Simulation summary

delafossite AlAgO2 [R-3m], -0.75% uniaxial strain along [1-100] by r2SCAN meta-GGA -> strain-induced change in total energy 0.636 meV/atom, uniaxial stress σ (positive in tension) -2.243 GPa
V2B3 [Cmcm], +3% uniaxial strain along [100], other dimensions held by PET-OMat-S (machine-learned potential) (remark: without LO-TO splitting) -> highest Γ-point phonon frequency 906 cm-1
Sn5Si2C [P3m1], at 8 GPa by r2SCAN meta-GGA -> density of states N(E) averaged over approximately EF ± 0.2 eV 0.191 states/eV per atom
Ni-Au compound NiAu3 [P4/mmm] by DFT-LDA -> mean atomic volume 15.0 A^3/atom
beryllium mercury zinc sulfide (Be3Hg2ZnS6) [P3m1], -2.4% biaxial strain in the (0001) plane by PET-OMat-S (machine-learned potential) -> mean atomic volume 18.5 A^3/atom
Bi2SSeTe [P21/m] by DFT-LDA -> Hill shear modulus 21.66 GPa, Hill Young's modulus EH 54.06 GPa, Poisson's ratio (Voigt–Reuss–Hill average) 0.248
Zr5SiN8 [R-3m] by HSE06 hybrid DFT -> mean atomic volume 12.6 A^3/atom
zirconium tin platinum selenide (Zr2SnPtSe8) [P3m1], +1% biaxial strain in the (0001) plane by HSE06+D3(BJ) -> computed smallest direct gap 1.071 eV, strain-induced change in total energy 2.223 meV/atom, direction-averaged in-plane stress σip (positive for tension) 1.524 GPa